DFT results

Q: What does vdW-DF-C09 give for TaWMo2N4 (space group P3m1) (-1% uniaxial strain along [0001])?
A: The near-Fermi-level density of states (DOS, window half-width ≈ 0.4 eV) is 0.403 states/eV per atom.

Q: What does BLYP give for trigonal HfMo$_5$CN$_5$ (space group P3m1) (biaxial ε$_∥$ = -4.5%, (11$\bar{2}$0) plane)?
A: The near-Fermi-level density of states (DOS, window half-width ≈ 0.4 eV) is 0.415 states/eV per atom.

Q: What does r2SCAN meta-GGA give for cubic BaPtGe (space group P2$_1$3) (cell parameters taken from BaPtSi)?
A: The near-Fermi-level density of states (DOS, window half-width ≈ 0.4 eV) is 0.248 states/eV per atom.

Task: estimate the MS2 result for orthorhombic MnB$_4$ (space group Pnnm) (ferromagnetic order).
Answer: near-Fermi-level density of states (DOS, window half-width ≈ 0.4 eV) 0.126 states/eV per atom, spin polarisation near the Fermi level -18.08 % and max. atomic spin moment m$_s$ 0.623 μ_B

Q: What does DFT (PBEsol) give for KRu4O8 (space group I4/m) (-0.5% uniaxial strain along [001])?
A: The near-Fermi-level density of states (DOS, window half-width ≈ 0.4 eV) is 0.716 states/eV per atom.

Task: estimate the PBE+D3(BJ) result for Hf2S2TeSe (space group P3m1) (+2.4% biaxial strain in the (0001) plane).
Answer: near-Fermi-level density of states (DOS, window half-width ≈ 0.4 eV) 0.127 states/eV per atom, E(ε) − E(0) 10.37 meV atom⁻¹ and mean in-plane normal stress in the tension-positive convention 2.957 GPa

Task: estimate the DFT (PBE) result for HfNiSi4 (space group P2/c) (at 12 GPa).
Answer: near-Fermi-level density of states (DOS, window half-width ≈ 0.4 eV) 0.370 states/eV per atom

Task: estimate the DFT (PBEsol) result for cubic BaPtP (space group P2$_1$3) (under uniaxial strain of +3% in the [111] direction).
Answer: near-Fermi-level density of states (DOS, window half-width ≈ 0.4 eV) 0.409 states/eV per atom, E(ε) − E(0) 6.527 meV atom⁻¹ and stress along the uniaxial loading direction (positive for tension) 3.093 GPa

Task: estimate the r2SCAN+D3(BJ) result for orthorhombic NbW$_3$S$_8$ (space group Imm2) (biaxial ε$_∥$ = -1%, (010) plane).
Answer: near-Fermi-level density of states (DOS, window half-width ≈ 0.4 eV) 0.251 states/eV per atom, E(ε) − E(0) 3.567 meV atom⁻¹ and mean in-plane normal stress in the tension-positive convention -3.058 GPa

Task: estimate the DFT (PBEsol) result for monoclinic ZrNbRu$_2$Si$_2$ (space group Pm).
Answer: near-Fermi-level density of states (DOS, window half-width ≈ 0.4 eV) 0.642 states/eV per atom

Task: estimate the DFT (PBE) result for orthorhombic W$_2$GeSi$_3$ (space group Cmmm) (under uniaxial strain of -3% in the [100] direction).
Answer: near-Fermi-level density of states (DOS, window half-width ≈ 0.4 eV) 0.178 states/eV per atom

Task: estimate the optB88-vdW result for rhombohedral PtHgIn (space group R3m).
Answer: near-Fermi-level density of states (DOS, window half-width ≈ 0.4 eV) 0.424 states/eV per atom and ΔE relative to the P3m1 ordered structure (67% unlike pairs) -9.162 meV atom⁻¹

Q: What does DFT (PBEsol) give for hexagonal W$_5$Mo$_2$N$_7$ (space group P$\bar{6}$m2) (under uniaxial strain of +2% in the [0001] direction)?
A: The near-Fermi-level density of states (DOS, window half-width ≈ 0.4 eV) is 0.528 states/eV per atom, the E(ε) − E(0) is 6.817 meV atom⁻¹ and the stress along the uniaxial loading direction (positive for tension) is 10.88 GPa.

Q: What does RPBE give for spinel LiTi2O4 (space group Fd-3m) (-1.5% biaxial strain in the (001) plane)?
A: The near-Fermi-level density of states (DOS, window half-width ≈ 0.4 eV) is 0.363 states/eV per atom, the E(ε) − E(0) is 2.865 meV atom⁻¹ and the mean in-plane normal stress in the tension-positive convention is -2.976 GPa.

Task: estimate the DFT (PBEsol) result for LiCdC12 (space group P6/mmm).
Answer: near-Fermi-level density of states (DOS, window half-width ≈ 0.4 eV) 0.133 states/eV per atom

Q: What does DFT (PBE) give for tetragonal TiNb$_3$Co$_8$ (space group P$\bar{4}$m2)?
A: The near-Fermi-level density of states (DOS, window half-width ≈ 0.4 eV) is 1.467 states/eV per atom.

Q: What does DFT (PBEsol) give for monoclinic Pt$_8$GeSi$_3$ (space group P2/m)?
A: The near-Fermi-level density of states (DOS, window half-width ≈ 0.4 eV) is 0.260 states/eV per atom, the Hill shear modulus is 74.61 GPa and the Hill Young's modulus E$_H$ is 201.5 GPa.

Q: What does DFT (PBEsol) give for trigonal C$_5$Si$_7$ (space group P3m1)?
A: The near-Fermi-level density of states (DOS, window half-width ≈ 0.4 eV) is 0.188 states/eV per atom.

Q: What does DFT (PBEsol) give for hexagonal La$_2$Ni$_4$Zn$_3$Ge$_3$ (space group P6/mmm)?
A: The near-Fermi-level density of states (DOS, window half-width ≈ 0.4 eV) is 0.542 states/eV per atom.

Task: estimate the DFT (PBE) result for cubic CoNi$_3$Si$_8$ (space group Pm$\bar{3}$m) (remark: doubtful).
Answer: near-Fermi-level density of states (DOS, window half-width ≈ 0.4 eV) 0.181 states/eV per atom

Task: estimate the DFT (PBE) result for InHg3O2 (space group Pmma).
Answer: near-Fermi-level density of states (DOS, window half-width ≈ 0.4 eV) 0.272 states/eV per atom

Q: What does DFT (PBEsol) give for PdPt2Ni9 (space group P4/mmm)?
A: The near-Fermi-level density of states (DOS, window half-width ≈ 0.4 eV) is 1.536 states/eV per atom, the spin polarisation near the Fermi level is -61.24 % and the max. atomic spin moment m$_s$ is 0.739 μ_B.

Q: What does DFT-LDA give for hexagonal ScB$_5$N$_6$ (space group P$\bar{6}$m2) (cell parameters taken from AlB$_5$N$_6$) (remark: doubtful)?
A: The near-Fermi-level density of states (DOS, window half-width ≈ 0.4 eV) is 0.093 states/eV per atom.

Task: estimate the DFT (PBEsol) result for hexagonal Zr$_6$AlSiC$_4$ (space group P$\bar{6}$m2).
Answer: near-Fermi-level density of states (DOS, window half-width ≈ 0.4 eV) 0.290 states/eV per atom

Q: What does vdW-DF give for hexagonal KYAg$_{10}$ (space group P6/mmm) (under uniaxial strain of -0.8% in the [1$\bar{1}$00] direction)?
A: The near-Fermi-level density of states (DOS, window half-width ≈ 0.4 eV) is 0.410 states/eV per atom.

Task: estimate the DFT (PBE) result for orthorhombic BaSn$_2$S$_3$ (space group Cmcm).
Answer: near-Fermi-level density of states (DOS, window half-width ≈ 0.4 eV) 0.319 states/eV per atom

Experiment gives unstrained MnAu (phase not stated) an ordered moment of 4.6 μB (for Mn, neutron diffraction).
Q: What does DFT (PBE) give for B2 MnAu (biaxial ε$_∥$ = +1.5%, (111) plane)?
A: The near-Fermi-level density of states (DOS, window half-width ≈ 0.4 eV) is 0.586 states/eV per atom, the max. atomic spin moment m$_s$ is 3.830 μ_B, the E(ε) − E(0) is 5.426 meV atom⁻¹ and the mean in-plane normal stress in the tension-positive convention is 3.435 GPa.

Task: estimate the DFT-LDA result for monoclinic Fe$_5$Co$_3$B$_4$ (space group Cm) (remark: doubtful).
Answer: near-Fermi-level density of states (DOS, window half-width ≈ 0.4 eV) 1.000 states/eV per atom

Task: estimate the r2SCAN meta-GGA result for Sn2Si4C3Ge3 (space group Cm) (-1.2% biaxial strain in the (010) plane).
Answer: near-Fermi-level density of states (DOS, window half-width ≈ 0.4 eV) 0.108 states/eV per atom, E(ε) − E(0) 4.027 meV atom⁻¹ and mean in-plane normal stress in the tension-positive convention -3.199 GPa

Task: estimate the DFT (PBE) result for Ba2LaCu3O7 (space group Pmmm) (-1.5% biaxial strain in the (001) plane) (remark: doubtful).
Answer: near-Fermi-level density of states (DOS, window half-width ≈ 0.4 eV) 0.344 states/eV per atom

Q: What does DFT-LDA give for monoclinic Si$_8$C$_7$Ge (space group Pm)?
A: The near-Fermi-level density of states (DOS, window half-width ≈ 0.4 eV) is 0.081 states/eV per atom.

Task: estimate the DFT (PBE) result for CrGa4 (space group C2/m) (-1% biaxial strain in the (001) plane).
Answer: near-Fermi-level density of states (DOS, window half-width ≈ 0.4 eV) 0.482 states/eV per atom, max. atomic spin moment m$_s$ 2.316 μ_B, E(ε) − E(0) 1.285 meV atom⁻¹ and mean in-plane normal stress in the tension-positive convention -1.254 GPa